Simulation summary

IrWO4 (I41md) by MACE-MPA-0 (machine-learned potential) => bulk modulus B0 233 GPa
IrCo2Si3 (P4/mmm, no. 123) by LDA => bulk modulus B0 263 GPa
NbRh2Cu (P4/mmm, no. 123) by PBEsol => bulk modulus B0 246 GPa
TiRuTe (F-43m) by PET-OMAD-S (machine-learned potential) => bulk modulus B0 124 GPa